Calculated properties

Q: What does r2SCAN+rVV10 give for Ta₂FeS₅ (Cmcm)?
A: The mean atomic volume is 19.8 Å^3/atom.